Relaxed structures from a DFT study of interstitial F at the Frank partial of vacancy type in Si (Fd-3m)

They can include metastable forms and reference structures, such as a clean host or a free molecule. Learned potentials proposed many of the starting structures, and made any amorphous part.

The defect in the dipole's cell (FSi616, charge -1), relaxed in r2SCAN:
617
Lattice="21.269 -20.057 -2.2998 19.0102 20.057 1.6686 0 0 15.3992" pbc="T T T"
Si 31.864 -7.029 -0.565
Si 34.037 -6.027 -0.589
Si 34.061 -3.634 -0.605
Si 29.6 -3.15 -0.597
Si 36.295 -2.774 -0.616
Si 29.719 -10.602 -0.452
Si 23.007 -13.39 -0.358
Si 23.04 -11.04 -0.365
Si 25.267 -10.175 -0.397
Si 25.306 -7.818 -0.398
Si 20.749 -7.299 -0.359
Si 27.491 -6.815 -0.438
Si 20.737 -4.992 -0.357
Si 27.53 -4.44 -0.422
Si 22.942 -4.222 -0.368
Si 18.587 -1.134 -0.372
Si 18.461 -17.267 -0.321
Si 20.728 -16.52 -0.336
Si 20.753 -14.171 -0.333
Si 16.197 -13.309 -0.291
Si 16.208 -10.949 -0.287
Si 18.492 -10.336 -0.325
Si 18.506 -8.018 -0.335
Si 14.02 -6.877 -0.29
Si 14.035 -4.543 -0.328
Si 16.342 -4.166 -0.346
Si 22.762 -1.942 -0.303
Si 11.762 -9.71 -0.186
Si 11.731 -7.324 -0.158
Si 24.873 -1.122 -0.232
Si 7.358 -6.058 -0.078
Si 24.846 1.146 -0.142
Si 7.392 -3.641 -0.038
Si 9.659 -2.889 -0.044
Si 2.823 -0.389 0.047
Si 27.127 1.38 0.014
Si 7.308 0.432 0.133
Si 9.543 -0.352 0.244
Si 30.752 0.398 1.13
Si 32.988 -0.412 1.215
Si 30.761 -3.889 1.324
Si 32.929 -2.845 1.316
Si 13.168 -1.363 1.273
Si 39.725 -0.38 1.318
Si 37.49 0.407 1.303
Si 30.728 -6.311 1.368
Si 15.445 -1.133 1.427
Si 30.635 2.935 1.415
Si 32.905 3.678 1.39
Si 32.932 6.092 1.423
Si 26.373 -13.268 1.537
Si 26.409 -10.894 1.522
Si 28.583 -9.889 1.481
Si 28.633 -7.503 1.474
Si 24.141 -7.149 1.533
Si 24.138 -4.82 1.547
Si 26.33 -3.872 1.521
Si 15.42 1.133 1.522
Si 28.55 7.37 1.511
Si 28.521 9.751 1.532
Si 21.873 -17.289 1.585
Si 24.126 -16.496 1.574
Si 17.33 -14.115 1.624
Si 24.149 -14.135 1.564
Si 19.607 -13.419 1.595
Si 19.634 -11.08 1.594
Si 21.89 -10.319 1.564
Si 15.113 -10.09 1.645
Si 21.911 -7.986 1.561
Si 15.11 -7.746 1.629
Si 17.401 -7.24 1.592
Si 17.42 -4.942 1.579
Si 19.64 -4.228 1.57
Si 12.963 -3.652 1.595
Si 19.606 -1.921 1.558
Si 21.751 -1.155 1.616
Si 17.528 1.955 1.591
Si 26.25 4.565 1.648
Si 26.265 6.9 1.616
Si 21.796 10.355 1.649
Si 24.079 10.972 1.617
Si 24.094 13.335 1.627
Si 12.839 -10.64 1.721
Si 26.078 -1.584 1.698
Si 21.697 1.147 1.666
Si 17.346 4.235 1.672
Si 23.944 4.182 1.657
Si 12.759 4.434 1.735
Si 19.549 5.007 1.662
Si 12.786 6.814 1.749
Si 19.538 7.314 1.671
Si 14.976 7.821 1.711
Si 21.78 8.036 1.651
Si 15.011 10.182 1.713
Si 17.242 11.049 1.684
Si 17.278 13.402 1.683
Si 19.535 14.185 1.664
Si 19.567 16.535 1.672
Si 21.839 17.285 1.664
Si 8.413 -6.998 1.832
Si 10.658 -6.37 1.791
Si 10.66 -3.953 1.839
Si 23.841 1.91 1.761
Si 10.552 10.621 1.759
Si 3.978 -3.561 1.914
Si 6.247 -2.81 1.904
Si 3.996 2.79 1.947
Si 10.684 3.148 1.93
Si 6.227 3.65 1.935
Si 6.242 6.042 1.909
Si 8.411 7.053 1.874
Si 6.194 -0.398 2.033
Si 27.69 0.129 2.001
Si 3.959 0.399 1.984
Si 10.558 0.681 2.225
Si 29.721 -0.665 2.953
Si 12.6 -0.114 3.142
Si 34.063 -3.637 3.24
Si 29.602 -3.136 3.234
Si 36.293 -2.776 3.232
Si 36.336 -0.384 3.204
Si 34.103 0.42 3.161
Si 31.869 -7.046 3.289
Si 34.038 -6.03 3.262
Si 34.048 2.832 3.29
Si 36.316 3.58 3.275
Si 29.72 -10.607 3.399
Si 27.497 -6.806 3.41
Si 27.529 -4.427 3.421
Si 16.442 -1.898 3.371
Si 14.215 1.592 3.445
Si 29.623 3.991 3.366
Si 29.624 6.407 3.407
Si 31.87 7.03 3.363
Si 18.452 -17.269 3.523
Si 20.723 -16.521 3.511
Si 20.751 -14.172 3.515
Si 23.006 -13.389 3.491
Si 23.04 -11.037 3.484
Si 18.488 -10.34 3.523
Si 25.269 -10.171 3.452
Si 18.503 -8.021 3.513
Si 25.308 -7.811 3.45
Si 20.745 -7.302 3.489
Si 20.733 -4.995 3.492
Si 14.033 -4.545 3.521
Si 16.339 -4.168 3.502
Si 22.937 -4.225 3.479
Si 22.752 -1.945 3.545
Si 18.583 -1.134 3.468
Si 18.528 1.167 3.519
Si 25.171 7.77 3.544
Si 25.17 10.114 3.535
Si 27.443 10.673 3.473
Si 16.191 -13.316 3.556
Si 16.205 -10.955 3.561
Si 14.018 -6.879 3.559
Si 24.861 -1.124 3.613
Si 20.67 1.936 3.574
Si 27.319 3.672 3.574
Si 13.96 3.879 3.635
Si 20.643 4.242 3.584
Si 16.151 4.829 3.609
Si 22.862 4.96 3.578
Si 16.145 7.157 3.627
Si 22.881 7.258 3.574
Si 18.375 7.998 3.603
Si 18.395 10.331 3.604
Si 13.87 10.903 3.643
Si 20.651 11.095 3.581
Si 13.907 13.279 3.634
Si 20.681 13.434 3.584
Si 16.135 14.145 3.612
Si 22.959 14.133 3.562
Si 16.165 16.507 3.608
Si 18.421 17.301 3.601
Si 11.759 -9.714 3.663
Si 11.729 -7.327 3.691
Si 24.829 1.142 3.708
Si 11.649 7.511 3.686
Si 11.692 9.9 3.679
Si 7.358 -6.058 3.773
Si 7.391 -3.642 3.812
Si 9.66 -2.889 3.805
Si 9.537 3.893 3.849
Si 9.553 6.321 3.797
Si 2.828 -0.39 3.9
Si 0.588 0.392 3.881
Si 27.105 1.38 3.863
Si 7.362 2.866 3.864
Si 7.307 0.433 3.983
Si 9.543 -0.351 4.093
Si 30.751 0.376 4.901
Si 13.174 -1.364 5.124
Si 32.982 -0.418 5.052
Si 37.471 0.405 5.139
Si 30.728 -6.315 5.213
Si 30.757 -3.891 5.155
Si 32.924 -2.853 5.16
Si 39.713 -0.379 5.162
Si 30.628 2.91 5.233
Si 32.896 3.663 5.229
Si 28.582 -9.89 5.329
Si 28.632 -7.505 5.322
Si 15.452 -1.133 5.279
Si 32.927 6.08 5.268
Si 21.867 -17.29 5.433
Si 24.123 -16.497 5.423
Si 24.147 -14.136 5.412
Si 19.604 -13.421 5.444
Si 26.372 -13.269 5.386
Si 19.632 -11.082 5.443
Si 26.408 -10.895 5.372
Si 21.888 -10.321 5.413
Si 21.907 -7.988 5.409
Si 17.398 -7.243 5.441
Si 24.138 -7.151 5.382
Si 17.416 -4.945 5.428
Si 24.131 -4.823 5.394
Si 19.635 -4.23 5.418
Si 26.322 -3.876 5.366
Si 12.964 -3.652 5.444
Si 19.588 -1.924 5.402
Si 15.422 1.133 5.376
Si 17.532 1.954 5.447
Si 28.55 7.356 5.353
Si 28.521 9.742 5.38
Si 17.326 -14.117 5.472
Si 15.111 -10.094 5.494
Si 15.107 -7.75 5.478
Si 26.063 -1.59 5.543
Si 21.727 -1.155 5.454
Si 21.67 1.146 5.508
Si 17.347 4.233 5.525
Si 23.938 4.186 5.503
Si 26.243 4.569 5.491
Si 19.551 5.005 5.516
Si 26.261 6.902 5.463
Si 19.539 7.313 5.524
Si 21.781 8.034 5.505
Si 21.796 10.353 5.501
Si 17.243 11.048 5.535
Si 24.079 10.972 5.47
Si 24.094 13.334 5.479
Si 17.279 13.4 5.533
Si 19.535 14.184 5.514
Si 19.568 16.534 5.523
Si 21.84 17.284 5.515
Si 12.837 -10.646 5.568
Si 10.658 -6.371 5.641
Si 23.806 1.916 5.594
Si 12.76 4.435 5.584
Si 12.787 6.814 5.598
Si 14.977 7.82 5.56
Si 15.012 10.18 5.562
Si 10.555 10.609 5.613
Si 8.414 -7.002 5.682
Si 10.661 -3.953 5.689
Si 8.412 7.049 5.724
Si 3.979 -3.56 5.765
Si 6.247 -2.81 5.754
Si 27.673 0.121 5.834
Si 3.961 0.398 5.837
Si 3.997 2.789 5.798
Si 10.685 3.147 5.779
Si 6.227 3.649 5.786
Si 6.242 6.04 5.759
Si 6.196 -0.398 5.884
Si 10.558 0.681 6.074
Si 29.716 -0.688 6.724
Si 12.6 -0.114 6.991
Si 34.101 0.416 7.003
Si 31.872 -7.049 7.133
Si 34.039 -6.032 7.11
Si 34.061 -3.64 7.086
Si 29.59 -3.157 7.064
Si 36.292 -2.776 7.081
Si 36.334 -0.385 7.05
Si 34.043 2.83 7.136
Si 36.311 3.578 7.122
Si 29.72 -10.607 7.248
Si 16.447 -1.897 7.225
Si 29.621 3.971 7.202
Si 29.625 6.391 7.249
Si 31.869 7.022 7.207
Si 23.004 -13.391 7.34
Si 23.038 -11.041 7.333
Si 25.265 -10.176 7.302
Si 25.302 -7.819 7.298
Si 20.742 -7.305 7.338
Si 27.489 -6.816 7.257
Si 20.727 -4.999 7.34
Si 27.522 -4.441 7.263
Si 22.929 -4.229 7.325
Si 18.59 -1.135 7.326
Si 14.213 1.593 7.296
Si 27.445 10.666 7.323
Si 18.449 -17.268 7.371
Si 20.72 -16.522 7.36
Si 20.75 -14.173 7.363
Si 16.191 -13.317 7.405
Si 16.203 -10.956 7.411
Si 18.487 -10.342 7.373
Si 18.5 -8.023 7.363
Si 14.019 -6.88 7.409
Si 14.034 -4.545 7.371
Si 16.341 -4.168 7.353
Si 22.714 -1.952 7.383
Si 24.812 -1.125 7.434
Si 18.535 1.165 7.378
Si 20.68 1.932 7.438
Si 27.313 3.682 7.416
Si 20.647 4.239 7.437
Si 22.868 4.954 7.435
Si 22.885 7.253 7.428
Si 25.176 7.762 7.399
Si 25.172 10.108 7.388
Si 20.651 11.095 7.431
Si 20.681 13.434 7.435
Si 22.959 14.134 7.413
Si 11.761 -9.716 7.51
Si 11.73 -7.329 7.54
Si 24.782 1.142 7.533
Si 13.959 3.88 7.485
Si 16.15 4.829 7.46
Si 16.144 7.158 7.478
Si 11.652 7.506 7.537
Si 18.374 7.998 7.454
Si 11.697 9.893 7.53
Si 18.394 10.331 7.456
Si 13.872 10.902 7.493
Si 13.91 13.278 7.482
Si 16.135 14.145 7.461
Si 16.164 16.507 7.456
Si 18.42 17.301 7.451
Si 7.359 -6.059 7.622
Si 9.555 6.319 7.648
Si 7.392 -3.642 7.662
Si 9.66 -2.889 7.656
Si 2.821 -0.389 7.749
Si 0.576 0.391 7.728
Si 27.05 1.397 7.657
Si 7.363 2.866 7.714
Si 9.539 3.892 7.699
Si 7.309 0.432 7.833
Si 9.544 -0.352 7.943
Si 30.776 0.375 8.64
Si 32.992 -0.429 8.899
Si 30.756 -3.906 8.988
Si 32.926 -2.857 9.009
Si 13.173 -1.364 8.973
Si 39.707 -0.379 9.014
Si 37.462 0.406 8.99
Si 30.726 -6.326 9.055
Si 15.451 -1.133 9.129
Si 30.628 2.909 9.083
Si 32.897 3.665 9.074
Si 32.924 6.082 9.116
Si 26.371 -13.27 9.236
Si 26.406 -10.898 9.221
Si 28.58 -9.894 9.178
Si 28.629 -7.51 9.168
Si 24.134 -7.155 9.229
Si 24.123 -4.827 9.24
Si 26.31 -3.882 9.202
Si 15.421 1.133 9.226
Si 28.559 7.343 9.203
Si 28.525 9.733 9.229
Si 21.868 -17.289 9.282
Si 24.123 -16.497 9.272
Si 17.33 -14.111 9.322
Si 24.146 -14.136 9.262
Si 19.607 -13.419 9.293
Si 19.633 -11.081 9.292
Si 21.888 -10.322 9.263
Si 15.113 -10.091 9.344
Si 21.905 -7.989 9.258
Si 15.109 -7.747 9.328
Si 17.401 -7.241 9.292
Si 17.419 -4.943 9.279
Si 19.64 -4.229 9.271
Si 12.964 -3.653 9.294
Si 19.602 -1.922 9.262
Si 21.747 -1.158 9.322
Si 17.529 1.954 9.298
Si 26.269 6.891 9.32
Si 24.079 10.972 9.32
Si 24.095 13.334 9.329
Si 12.838 -10.642 9.419
Si 25.97 -1.609 9.374
Si 21.694 1.143 9.373
Si 17.347 4.233 9.375
Si 23.951 4.174 9.36
Si 12.759 4.434 9.436
Si 26.259 4.554 9.354
Si 19.551 5.005 9.365
Si 19.539 7.313 9.373
Si 14.976 7.821 9.412
Si 21.781 8.034 9.355
Si 15.011 10.182 9.414
Si 21.796 10.354 9.351
Si 17.241 11.049 9.386
Si 17.277 13.402 9.384
Si 19.534 14.186 9.365
Si 19.567 16.535 9.373
Si 21.839 17.285 9.365
Si 8.415 -7.002 9.53
Si 10.659 -6.372 9.49
Si 10.661 -3.954 9.538
Si 23.84 1.902 9.467
Si 12.786 6.813 9.451
Si 10.558 10.608 9.461
Si 3.978 -3.56 9.614
Si 6.247 -2.81 9.603
Si 27.543 0.117 9.592
Si 3.996 2.79 9.647
Si 10.685 3.148 9.631
Si 6.227 3.65 9.635
Si 6.242 6.041 9.608
Si 8.412 7.049 9.574
Si 6.194 -0.398 9.732
Si 3.959 0.399 9.684
Si 10.559 0.681 9.925
Si 29.549 -0.872 10.171
Si 12.6 -0.115 10.841
Si 34.059 -3.63 10.941
Si 29.559 -3.208 10.899
Si 36.289 -2.772 10.932
Si 36.32 -0.379 10.904
Si 34.084 0.441 10.854
Si 31.863 -7.034 10.99
Si 34.033 -6.025 10.965
Si 34.043 2.85 10.988
Si 36.316 3.584 10.973
Si 29.718 -10.605 11.1
Si 25.298 -7.821 11.148
Si 27.485 -6.826 11.104
Si 27.491 -4.456 11.11
Si 16.446 -1.897 11.075
Si 14.213 1.592 11.146
Si 29.644 3.955 11.074
Si 29.633 6.387 11.109
Si 31.874 7.028 11.059
Si 18.451 -17.265 11.223
Si 20.722 -16.521 11.21
Si 20.75 -14.172 11.214
Si 23.005 -13.391 11.19
Si 23.037 -11.04 11.184
Si 18.496 -10.331 11.223
Si 25.265 -10.178 11.151
Si 18.507 -8.015 11.214
Si 20.748 -7.3 11.19
Si 20.736 -4.994 11.193
Si 14.035 -4.545 11.221
Si 16.342 -4.167 11.203
Si 22.94 -4.228 11.182
Si 18.589 -1.135 11.177
Si 18.535 1.166 11.227
Si 25.177 7.763 11.246
Si 25.173 10.109 11.236
Si 27.446 10.667 11.168
Si 16.211 -13.296 11.258
Si 16.215 -10.939 11.262
Si 14.02 -6.879 11.259
Si 22.739 -1.951 11.258
Si 24.847 -1.139 11.338
Si 20.68 1.932 11.287
Si 27.338 3.641 11.276
Si 13.959 3.879 11.336
Si 20.648 4.239 11.286
Si 16.15 4.829 11.31
Si 22.869 4.954 11.281
Si 16.144 7.158 11.328
Si 22.886 7.253 11.275
Si 18.374 7.998 11.303
Si 18.394 10.332 11.305
Si 13.869 10.905 11.345
Si 20.651 11.095 11.281
Si 13.905 13.282 11.336
Si 20.681 13.434 11.285
Si 16.133 14.148 11.313
Si 22.959 14.134 11.262
Si 16.162 16.51 11.307
Si 18.418 17.302 11.3
Si 11.762 -9.713 11.362
Si 11.73 -7.326 11.391
Si 24.854 1.127 11.404
Si 11.649 7.51 11.389
Si 11.693 9.899 11.385
Si 7.359 -6.059 11.47
Si 7.392 -3.642 11.51
Si 9.66 -2.889 11.505
Si 27.143 1.339 11.549
Si 9.537 3.893 11.549
Si 9.552 6.32 11.499
Si 2.823 -0.389 11.597
F 30.117 0.161 11.571
Si 0.579 0.392 11.574
Si 7.361 2.866 11.564
Si 7.308 0.433 11.682
Si 9.543 -0.351 11.792
Si 13.172 -1.364 12.823
Si 33.077 -0.411 12.805
Si 37.47 0.409 12.838
Si 30.717 -6.29 12.909
Si 30.745 -3.851 12.863
Si 32.925 -2.843 12.868
Si 39.712 -0.378 12.859
Si 32.948 3.718 12.948
Si 28.58 -9.885 13.029
Si 28.629 -7.499 13.021
Si 15.45 -1.133 12.979
Si 30.684 3.025 13.034
Si 32.951 6.119 12.973
Si 21.868 -17.289 13.132
Si 24.123 -16.497 13.122
Si 24.147 -14.136 13.112
Si 19.612 -13.415 13.146
Si 26.371 -13.268 13.086
Si 19.636 -11.077 13.144
Si 26.407 -10.895 13.072
Si 21.891 -10.319 13.114
Si 21.911 -7.986 13.111
Si 17.404 -7.238 13.142
Si 24.141 -7.152 13.084
Si 17.421 -4.94 13.129
Si 24.137 -4.823 13.098
Si 19.642 -4.227 13.121
Si 26.332 -3.882 13.076
Si 12.964 -3.653 13.144
Si 19.598 -1.921 13.113
Si 30.971 0.563 13.088
Si 15.421 1.133 13.076
Si 17.53 1.954 13.147
Si 28.557 7.355 13.051
Si 28.524 9.742 13.077
Si 17.336 -14.107 13.176
Si 15.118 -10.085 13.195
Si 15.113 -7.742 13.179
Si 21.74 -1.155 13.176
Si 21.706 1.146 13.214
Si 17.347 4.234 13.224
Si 23.95 4.178 13.205
Si 26.258 4.552 13.192
Si 19.551 5.006 13.214
Si 26.27 6.89 13.162
Si 19.539 7.313 13.222
Si 21.781 8.034 13.203
Si 21.797 10.353 13.199
Si 17.242 11.05 13.235
Si 24.08 10.972 13.168
Si 24.095 13.334 13.178
Si 17.278 13.402 13.233
Si 19.534 14.186 13.214
Si 19.567 16.536 13.222
Si 21.839 17.285 13.214
Si 12.844 -10.633 13.271
Si 10.658 -6.37 13.341
Si 26.088 -1.595 13.252
Si 23.854 1.906 13.307
Si 12.758 4.436 13.285
Si 12.786 6.815 13.3
Si 14.975 7.822 13.26
Si 15.011 10.182 13.263
Si 10.55 10.617 13.315
Si 8.414 -7 13.38
Si 10.66 -3.953 13.388
Si 8.409 7.05 13.425
Si 3.978 -3.559 13.463
Si 6.247 -2.81 13.452
Si 3.959 0.398 13.533
Si 3.995 2.789 13.497
Si 10.684 3.148 13.48
Si 6.225 3.649 13.485
Si 6.24 6.04 13.459
Si 6.195 -0.397 13.582
Si 27.709 0.115 13.554
Si 10.556 0.681 13.774
Si 29.714 -0.674 14.598
Si 12.596 -0.115 14.689
Si 36.37 -0.385 14.769
Si 34.154 0.435 14.753
Si 36.33 3.587 14.831
Si 16.445 -1.896 14.925
Si 34.066 2.852 14.855
Si 31.879 7.041 14.915
Si 14.209 1.593 14.994
Si 29.626 4.033 14.958
Si 29.629 6.433 14.968
Si 27.444 10.67 15.019
Si 18.542 1.167 15.072
Si 20.688 1.933 15.13
Si 27.325 3.675 15.126
Si 20.648 4.24 15.134
Si 22.868 4.955 15.129
Si 22.886 7.254 15.123
Si 25.177 7.762 15.092
Si 25.173 10.109 15.084
Si 20.651 11.096 15.129
Si 20.681 13.435 15.133
Si 22.959 14.135 15.111
Si 18.419 17.303 15.15
Si 13.958 3.879 15.184
Si 16.149 4.83 15.158
Si 16.144 7.158 15.177
Si 11.649 7.511 15.237
Si 18.374 7.999 15.152
Si 11.693 9.9 15.231
Si 18.394 10.332 15.154
Si 13.87 10.905 15.193
Si 13.907 13.281 15.184
Si 16.133 14.148 15.161
Si 16.163 16.511 15.156
Si 9.553 6.321 15.348
Si 0.579 0.392 15.425
Si 7.362 2.866 15.413
Si 9.537 3.893 15.398
